DFT results

Formula  Space group  System  Method  Result
TaNbC2  No. 1  Ti replacing Nb (site 2 of 3), 1/6 substitution  r2SCAN meta-GGA  substitutional energy -0.94 eV
TiTaAlC (11-20)  No. 186  d_slab = 4.6 Å  DFT (PBE)  mean nearest-neighbour (NN) spacing 2.232 Å; height difference between the highest and lowest nuclei in the film 3.048 Å; shortest nearest-neighbor distance 2.008 Å
MgZnO2 (001)  No. 141  d_slab = 4.3 Å  DFT (PBE)  mean nearest-neighbour (NN) spacing 2.126 Å; height difference between the highest and lowest nuclei in the film 2.290 Å; shortest nearest-neighbor distance 2.109 Å
SnGe5Si2  No. 156  -  GFN1-xTB (tight binding)  electronic density of states near the Fermi level (within about 0.4 eV) 0.105 states/eV per atom
AuCu3-type YSn3  Pm-3m  (111) surface, 10.7 Å film  r2SCAN meta-GGA  surface energy γ 0.41 J/m2
Ag3Br2I (110)  No. 139  d_slab = 8.7 Å  PET-MAD-S 1.6 (machine-learned potential)  surface energy γ 0.17 J/m2
Al4P2AsSb  R3m  -  HSE06@PBE  theoretical largest E_g near the Fermi energy 0.867 eV; theoretical occupied-unoccupied gap 0.867 eV
NaLi6Sc  No. 166  Zn replacing Li (next to 4 Li, 1 Na and 3 Sc), 1/24 substitution  DFT (PBEsol)  electronic density of states near the Fermi level (within about 0.4 eV) 0.764 states/eV per atom
HfTiGeSi3  No. 5  -  r2SCAN meta-GGA  electronic density of states near the Fermi level (within about 0.2 eV) 0.328 states/eV per atom
SnGe2N4  No. 122  -  MACE-MPA-0 (machine-learned potential)  v_L (polycrystal) 6.543 km/s; speed of sound (shear waves, polycrystal) 3.347 km/s; Debye temperature Θ_D from the average sound velocity 475.9 K
SnGeSiN4  P21/m  (010) surface, 6.3 Å film  r2SCAN meta-GGA  ionization energy 6.12 eV
In2GaAl2As5  No. 8  neutral antisite As on the Al sublattice (site 1 of 2), calculated in a cell of 30 atoms  RPBE  cell spin magnetic moment 0.000 μ_B; maximum site-projected spin moment 0.000 μ_B